Calculated properties

PBEsol on HSE06 geometries gives Ga on Al's site next to Hf on Al's site in theta-Al2O3 in C2/m (charge 0, spin 1/2, on the Al site with 4 O at a mean 1.77 Å and the Al site with 6 O at a mean 1.93 Å, about C1 symmetry, nucleus: Al with 6 O at 1.80 to 2.01 Å, 4.42 Å from the atom with the most spin) (remark: this charge is never the stable one; the isotropic part lacks core polarization) an isotropic hyperfine parameter a for ²⁷Al of 43.8 MHz and a ²⁷Al anisotropic hyperfine constant b (A∥ = a + 2b) of 1.79 MHz.